tetragonal zircon BiVO4 [I41/amd]; r2SCAN; percent change in lattice parameter a per 1% change in volume 0.43; percentage change in lattice constant c for a volume change of 1% 0.14
K₂PdO₂ [Immm]; r2SCAN; percent change in lattice parameter a per 1% change in volume 0.15; percentage b-axis strain at 1% volumetric strain 0.32; percentage change in lattice constant c for a volume change of 1% 0.53
stannite Cu₂CdSnTe₄; r2SCAN+rVV10; percent change in lattice parameter a per 1% change in volume 0.34; percentage change in lattice constant c for a volume change of 1% 0.32
AgBSe2 [I-42d]; r2SCAN; percent change in lattice parameter a per 1% change in volume 0.20; percentage change in lattice constant c for a volume change of 1% 0.61
wurtzite zinc monosulfide [P6₃mc]; r2SCAN; percent change in lattice parameter a per 1% change in volume 0.34; percentage change in lattice constant c for a volume change of 1% 0.32
strontium metaphosphate [P2₁/c]; r2SCAN; percent change in lattice parameter a per 1% change in volume 0.27; percentage b-axis strain at 1% volumetric strain 0.39; percentage change in lattice constant c for a volume change of 1% 0.34
chalcopyrite ZnSnAs2 [I-42d]; r2SCAN+rVV10; percent change in lattice parameter a per 1% change in volume 0.34; percentage change in lattice constant c for a volume change of 1% 0.32
copper metagermanate [P2₁/c]; r2SCAN; percent change in lattice parameter a per 1% change in volume 0.43; percentage b-axis strain at 1% volumetric strain 0.34; percentage change in lattice constant c for a volume change of 1% 0.24
Y₃InO₆ [R-3]; r2SCAN; percent change in lattice parameter a per 1% change in volume 0.30; percentage change in lattice constant c for a volume change of 1% 0.40
delafossite silver indium oxide; r2SCAN; percent change in lattice parameter a per 1% change in volume 0.43; percentage change in lattice constant c for a volume change of 1% 0.15
BiSb₃Te₆ [R-3m]; r2SCAN+rVV10; percent change in lattice parameter a per 1% change in volume 0.17; percentage change in lattice constant c for a volume change of 1% 0.67
Y₂ScSbO₇ [Imma]; r2SCAN; percent change in lattice parameter a per 1% change in volume 0.38; percentage b-axis strain at 1% volumetric strain 0.29; percentage change in lattice constant c for a volume change of 1% 0.33
Ta₂Co [I4/mcm]; r2SCAN; percent change in lattice parameter a per 1% change in volume 0.33; percentage change in lattice constant c for a volume change of 1% 0.34
Na₂GeTeO₆ [P-31c]; r2SCAN; percent change in lattice parameter a per 1% change in volume 0.19; percentage change in lattice constant c for a volume change of 1% 0.62
stannous chlorophosphate [Ama2]; r2SCAN; percent change in lattice parameter a per 1% change in volume 0.62; percentage b-axis strain at 1% volumetric strain 0.09; percentage change in lattice constant c for a volume change of 1% 0.29
ZrAu₃ [Pmmn]; r2SCAN; percent change in lattice parameter a per 1% change in volume 0.33; percentage b-axis strain at 1% volumetric strain 0.44; percentage change in lattice constant c for a volume change of 1% 0.23
hexagonal FeInO₃; r2SCAN+U; percent change in lattice parameter a per 1% change in volume 0.30; percentage change in lattice constant c for a volume change of 1% 0.39
Y₃MnAu₅ [R-3]; r2SCAN; percent change in lattice parameter a per 1% change in volume 0.34; percentage change in lattice constant c for a volume change of 1% 0.33
Sn3O4 [P21/c]; r2SCAN+rVV10; percent change in lattice parameter a per 1% change in volume 0.72; percentage b-axis strain at 1% volumetric strain 0.24; percentage change in lattice constant c for a volume change of 1% 0.05
LiTa3O8 [C2/c]; r2SCAN; percent change in lattice parameter a per 1% change in volume 0.32; percentage b-axis strain at 1% volumetric strain 0.39; percentage change in lattice constant c for a volume change of 1% 0.30
YNiAl₄Ge₂ [R-3m]; r2SCAN; percent change in lattice parameter a per 1% change in volume 0.32; percentage change in lattice constant c for a volume change of 1% 0.37
protactinium(IV) chloride [I4₁/amd]; r2SCAN+rVV10; percent change in lattice parameter a per 1% change in volume 0.16; percentage change in lattice constant c for a volume change of 1% 0.68
K₃Ta₃Si₂O₁₃ [P-62m]; r2SCAN; percent change in lattice parameter a per 1% change in volume 0.29; percentage change in lattice constant c for a volume change of 1% 0.43
Sb₂Te₅ [C2/m]; r2SCAN+rVV10; percent change in lattice parameter a per 1% change in volume 0.43; percentage b-axis strain at 1% volumetric strain -0.01; percentage change in lattice constant c for a volume change of 1% 0.34
Y₅Ge₃C [P6₃/mcm]; r2SCAN; percent change in lattice parameter a per 1% change in volume 0.28; percentage change in lattice constant c for a volume change of 1% 0.43
SrGa₄O₇ [C2/c]; r2SCAN; percent change in lattice parameter a per 1% change in volume 0.36; percentage b-axis strain at 1% volumetric strain 0.36; percentage change in lattice constant c for a volume change of 1% 0.30
Tb₂Pd₂Pb [P4/mbm]; r2SCAN; percent change in lattice parameter a per 1% change in volume 0.30; percentage change in lattice constant c for a volume change of 1% 0.39
SnBrCl [Pnma]; r2SCAN+rVV10; percent change in lattice parameter a per 1% change in volume 0.48; percentage b-axis strain at 1% volumetric strain 0.13; percentage change in lattice constant c for a volume change of 1% 0.40
α-copper divanadate; r2SCAN; percent change in lattice parameter a per 1% change in volume 1.00; percentage b-axis strain at 1% volumetric strain 0.08; percentage change in lattice constant c for a volume change of 1% -0.07
Mg₂V₃O₈ [C2/m]; r2SCAN+U; percent change in lattice parameter a per 1% change in volume 0.25; percentage b-axis strain at 1% volumetric strain 0.42; percentage change in lattice constant c for a volume change of 1% 0.24
YbAuSb [P63mc]; r2SCAN; percent change in lattice parameter a per 1% change in volume 0.16; percentage change in lattice constant c for a volume change of 1% 0.69
MoRuP [Pnma]; r2SCAN; percent change in lattice parameter a per 1% change in volume 0.40; percentage b-axis strain at 1% volumetric strain 0.32; percentage change in lattice constant c for a volume change of 1% 0.28